Computed values

Crystal & Symmetry & Case & Functional & Average displacement of first-nearest-neighbor atoms away from the defect site [Å] & Maximum atomic displacement in the host lattice [Å] \\
\hline
Pb2SSe & P3m1, #156 & neutral antisite sulfur on the selenium sublattice (S_Se), 36-atom cell & PBEsol & -0.068 & 0.079 \\